Calculated properties

* 4H-SiC:Al (P63mc, [Al] = 1.0×10²¹ cm⁻³, 2.08% of C sites), periodic array of neutral dopants, site beside 4 Si (hexagonal), at the undoped r2SCAN lattice, site symmetry 3m, no spin-orbit coupling: HSE06 on r²SCAN geometries (remark: not checked against measurements; another form is close in energy, and other methods may prefer it; the valence band edge is ill-defined) computed mean energy of the lowest minority-spin impurity band in the gap (above the valence band edge) 0.94 eV, computed bottom of the lowest minority-spin impurity band in the gap (above the valence band edge) 0.91 eV, computed top of the lowest minority-spin impurity band in the gap (above the valence band edge) 0.95 eV, filling of the lowest minority-spin impurity band in the gap 100 %, share on Al of the lowest minority-spin impurity band in the gap 20 %, share on Al's neighbors of the lowest minority-spin impurity band in the gap 31 %
* GaN (space group P63mc) doped with 2.7×10²¹ cm⁻³ Ge (6.25% of the N sublattice), periodic array of neutral dopants, at the undoped r2SCAN lattice, no spin-orbit coupling: TASK on r²SCAN geometries (remark: not checked against measurements; the valence band edge is ill-defined) computed mean energy of the lowest minority-spin impurity band in the gap (above the valence band edge) 0.35 eV, computed bottom of the lowest minority-spin impurity band in the gap (above the valence band edge) -0.27 eV, computed top of the lowest minority-spin impurity band in the gap (above the valence band edge) 0.77 eV, filling of the lowest minority-spin impurity band in the gap 100 %, share on Ge of the lowest minority-spin impurity band in the gap 30 %, share on Ge's neighbors of the lowest minority-spin impurity band in the gap 31 %
* 4H-SiC:Al (P63mc, [Al] = 1.3×10²¹ cm⁻³, 2.78% of C sites), periodic array of neutral dopants, site beside 4 Si (quasi-cubic), at the undoped r2SCAN lattice, site symmetry 3m, no spin-orbit coupling: LAK on r²SCAN geometries (remark: not checked against measurements; another form is close in energy, and other methods may prefer it) computed mean energy of the lowest minority-spin impurity band in the gap (above the valence band edge) 1.11 eV, computed bottom of the lowest minority-spin impurity band in the gap (above the valence band edge) 0.95 eV, computed top of the lowest minority-spin impurity band in the gap (above the valence band edge) 1.29 eV, filling of the lowest minority-spin impurity band in the gap 100 %, share on Al of the lowest minority-spin impurity band in the gap 22 %, share on Al's neighbors of the lowest minority-spin impurity band in the gap 34 %
* 3C-SiC (space group F-43m) with 1.56% of the C atoms replaced by In (7.6×10²⁰ cm⁻³), periodic array of neutral dopants, at the undoped r2SCAN lattice, no spin-orbit coupling: r2SCAN (remark: not checked against measurements) computed mean energy of the lowest minority-spin impurity band in the gap (above the valence band edge) 1.41 eV, computed bottom of the lowest minority-spin impurity band in the gap (above the valence band edge) 1.27 eV, computed top of the lowest minority-spin impurity band in the gap (above the valence band edge) 1.70 eV, filling of the lowest minority-spin impurity band in the gap 98 %, share on In of the lowest minority-spin impurity band in the gap 31 %, share on In's neighbors of the lowest minority-spin impurity band in the gap 26 %